Computed values

1. ZrAl2Ge (space group I4/mmm), (101) surface: r2SCAN meta-GGA E_vac − EF 4.28 eV
2. (10-11) gamma2-Mn5Al8 surface (space group R3m): r2SCAN meta-GGA adsorption energy E_ads of F at the r2SCAN level -2.068 eV
3. monoclinic NdVO3 (space group P21/m): r2SCAN+U shear modulus 86 GPa, Young's modulus 223 GPa
4. BaAl5 (space group P6/mmm), (11-21) surface: DFT (PBEsol) E_vac − EF 3.66 eV
5. orthorhombic CdInSbTe (space group Pmn21): HSE06 hybrid DFT theoretical band-gap energy 0.86 eV
6. triclinic Fe2Sn13 (space group P-1): r2SCAN meta-GGA magnetization M 0.00 μB per atom
7. Sc4TlAl (space group P-6m2): DFT (PBEsol) cell volume per atom 21.6 Å3/atom
8. ZnAl2O4 spinel (space group Fd-3m), gap: G0W0: G₀W₀@r2SCAN minimum vertical gap from one-shot GW before the excitonic correction 7.28 eV